First-principles data

Within r2SCAN, hafnium metal in P6₃/mmc ((101̄0)[1̄21̄0] shear loading, all other σij = 0) is found to have a separation of the neighboring hafnium atoms pulled apart most when sheared to 0% strain of 3.194 Å, a separation of the neighboring hafnium atoms pulled apart most when sheared to 1.4% strain of 3.214 Å, a separation of the neighboring hafnium atoms pulled apart most when sheared to 3.5% strain of 3.246 Å, a separation of the neighboring hafnium atoms pulled apart most when sheared to 7% strain of 3.308 Å, a separation of the neighboring hafnium atoms pulled apart most when sheared to 8.8% strain of 3.343 Å and a separation of the neighboring hafnium atoms pulled apart most when sheared to 10.5% strain of 3.381 Å.